Compound; Symmetry; System; Method; Remark; Result
Sr2HfSnO6; #225; at 4.5 GPa; r2SCAN; doubtful; direction-averaged hole mass mh (harmonic mean) 1.173 mₑ
Cs2PdF6; #225; -; PBEsol; without LO-TO splitting; highest phonon wavenumber at q = 0 (without LO–TO splitting) 586 cm⁻¹
CuSnO3; #155; -; PBEsol; -; "density of states N(E) averaged over approximately EF ± 0.2 eV 0.505 states/eV per atom; degree of spin polarisation around EF -96.69 %; highest spin magnetic moment among all atomic sites 0.618 μB"
Zr2VN3; C2/m; -; MACE-MPA-0 (machine-learned potential); -; E_f -1.45 eV per atom
SnSi3; #156; on the lattice of GeSi3; PBEsol; -; "average nearest-neighbor distance 2.329 Å; mean bond length between the Sn site and its 4 nearest neighbours 2.455 Å"
TiVC2; #47; -; PBE; -; E_f 0.04 eV per atom
CsMn2P2; #139; +1.6% biaxial strain in the (001) plane; MACE-MPA-0 (machine-learned potential); -; "strain energy 4.001 meV/atom; average in-plane stress (tensile positive) 1.834 GPa"
Ba2TiSnO6; #123; -; PBEsol; -; atomic volume 13.3 Å³ per atom
SnO; -; 2D slab, +3% uniaxial strain along a shortest lattice vector, other dimensions held; LDA; -; valence band maximum below the vacuum level 5.60 eV
InYTe3; #9; -; PBE; doubtful; direction-averaged hole mass mh (harmonic mean) 0.608 mₑ
CrCo2Al; Fm-3m; +2.4% biaxial strain in the (001) plane; LDA; -; "density of states N(E) averaged over approximately EF ± 0.2 eV 1.030 states/eV per atom; Fermi velocity averaged over the Fermi surface 1.225 10⁵ m/s; degree of spin polarisation around EF 97.47 %; highest spin magnetic moment among all atomic sites 1.635 μB"
CdMg3S4; #99; -; rev-vdW-DF2; -; calculated band gap 0.51 eV
Cd2Hg2S3Se; #25; -; MS2; -; calculated band gap 0.35 eV
Sr2PbO4; #139; at 4 GPa; PBE; -; bulk modulus 112 GPa
Ga5AlN6; R3; -; r2SCAN; -; E_f -0.82 eV per atom
Co2NiCu; #160; +1.6% biaxial strain in the (10-10) plane; EAM (force field); -; atomic volume 11.5 Å³ per atom
GeSi4C5; #156; -; r2SCAN; -; calculated minimum vertical band gap 3.508 eV
TiMo5; P4/mmm; +2% uniaxial strain along [100]; CHGNet 0.3.0 (machine-learned potential); -; "strain energy 2.726 meV/atom; applied uniaxial stress (σ > 0 for tension) 2.761 GPa"
CoNi3SiV3; #6; -; MACE-MPA-0 (machine-learned potential); -; "Voigt–Reuss–Hill shear modulus 46.99 GPa; VRH Young's modulus 130.1 GPa; isotropic Poisson ratio (VRH) 0.384; vL (polycrystal) 5.799 km/s; S-wave velocity of the polycrystalline material 2.514 km/s; Debye temperature ΘD from the average sound velocity 373.3 K"
SnGeSe2; #26; -0.75% biaxial strain in the (001) plane; rev-vdW-DF2; -; atomic volume 25.0 Å³ per atom
W4Mo3; #69; -; EAM (force field); -; "Voigt–Reuss–Hill shear modulus 142.7 GPa; VRH Young's modulus 368.6 GPa; isotropic Poisson ratio (VRH) 0.291; vL (polycrystal) 5.626 km/s; S-wave velocity of the polycrystalline material 3.052 km/s; Debye temperature ΘD from the average sound velocity 403.7 K"
Ru3Ir; #25; +4.5% biaxial strain in the (001) plane; PBEsol; doubtful; Fermi velocity averaged over the Fermi surface 4.876 10⁵ m/s
Ga3AlP3As; R3m; -4.5% biaxial strain in the (11-20) plane, other dimensions held; PW91; -; CBM effective mass 0.36 mₑ
SrAgOF; #129; -; PET-OMat-S (machine-learned potential); -; atomic volume 16.0 Å³ per atom